First-principles data

With DFT (LDA), we obtain for Ti6HfSiC4 in P-6m2 an average DOS within approximately ±0.4 eV of the Fermi level of 0.445 states/eV per atom.
With GAM, we obtain for AsBa2 in I4/mmm, tetragonal an average DOS within approximately ±0.4 eV of the Fermi level of 0.627 states/eV per atom.